Calculated properties

Mo3Se5S, 2D form
functional: PBE
mean in-plane Young's modulus of the sheet: 106.6 N/m

Hf2Te3Se, sheet
functional: CHGNet 0.3.0 (machine-learned potential)
mean in-plane Young's modulus of the sheet: 15.29 N/m

WVZr2S8, 2D form
functional: MACE-MPA-0 (machine-learned potential)
remark: not the ground state
mean in-plane Young's modulus of the sheet: 68.68 N/m
energy of mixing from ZrVS4 and ZrWS4 as such sheets: -9.789 meV/atom

TiSeTe, sheet
functional: PET-OMat-S (machine-learned potential)
mean in-plane Young's modulus of the sheet: 44.79 N/m

Hf2ZrSe6, sheet
functional: r2SCAN
mean in-plane Young's modulus of the sheet: 71.41 N/m

W3TeSe5, 2D form
functional: Stillinger-Weber (force field)
mean in-plane Young's modulus of the sheet: 117.4 N/m

InGa3Te2SeS, sheet
functional: PET-OMAD-S (machine-learned potential)
mean in-plane Young's modulus of the sheet: 52.88 N/m
energy of mixing from In4Te2SeS and Ga4Te2SeS as such sheets: 16.21 meV/atom

AlBN2, sheet
functional: SevenNet-l3i5 (machine-learned potential)
mean in-plane Young's modulus of the sheet: 142.0 N/m

Ga6TeSe2S3, 2D form
functional: PET-OMAD-S (machine-learned potential)
mean in-plane Young's modulus of the sheet: 67.17 N/m

H4MgMnO4, 2D form
functional: SevenNet-l3i5 (machine-learned potential)
remark: not the ground state
mean in-plane Young's modulus of the sheet: 52.93 N/m

Al2TeS, 2D form
functional: MACE-MPA-0 (machine-learned potential)
mean in-plane Young's modulus of the sheet: 47.75 N/m

PbI2, 2D form
functional: r2SCAN
mean in-plane Young's modulus of the sheet: 14.63 N/m

AlInTe2, 2D form
functional: PBE
mean in-plane Young's modulus of the sheet: 46.14 N/m

MgCl2, 2D form
functional: PET-MAD-S 1.6 (machine-learned potential)
mean in-plane Young's modulus of the sheet: 39.98 N/m

SiGe3C4, 2D form
functional: GFN1-xTB (tight binding)
mean in-plane Young's modulus of the sheet: 117.6 N/m

VOCl, 2D form
functional: SevenNet-0 (machine-learned potential)
mean in-plane Young's modulus of the sheet: 59.67 N/m

GaInSSe, 2D form
functional: PET-OMAD-S (machine-learned potential)
mean in-plane Young's modulus of the sheet: 58.85 N/m

Hf3S3Te2Se, 2D form
functional: CHGNet 0.3.0 (machine-learned potential)
mean in-plane Young's modulus of the sheet: 28.03 N/m

AlSe, 2D form
functional: PBE
mean in-plane Young's modulus of the sheet: 67.99 N/m

GaInSe2, 2D form
functional: SevenNet-l3i5 (machine-learned potential)
mean in-plane Young's modulus of the sheet: 43.54 N/m

AlB3N4, 2D form
functional: PET-OMat-S (machine-learned potential)
mean in-plane Young's modulus of the sheet: 179.8 N/m

GeSSe, 2D form
functional: LDA
mean in-plane Young's modulus of the sheet: 45.96 N/m